crystal & symmetry & case & theory & remark & equilibrium charge state q at the dislocation core for E$_F$ = E$_{VBM}$ + E$_g$/2 [e] & most stable charge state in the bulk with the Fermi level at mid-gap [e] & bulk defect level (+1/-1) above E$_v$ [eV] \\
\hline
GaSb & #216 & H_i at the 30° Ga-core Shockley partial, Burgers vector 1/6⟨112⟩, line along ⟨110⟩, glide plane (111), core structure: glide set, with its core atoms paired along the line, one defect per 17.3 Å of line & HSE06 on r2SCAN geometries & not checked against measurements; an electronic state is unsure & 1 & 1 & 0.49 \\